Simulation summary

cyclo-CH₂CH₂CH₂CH₂CH₂CH/Ti₅Si₃(0001) (Si/Ti termination) by rev-vdW-DF2 (remark: the program warned about an electronic state) -> closest C(ads)–Ti(surf) contact 2.36 Å, closest H(ads)–Ti(surf) contact 2.06 Å, longest carbon-carbon bond length in the adsorbate 1.55 Å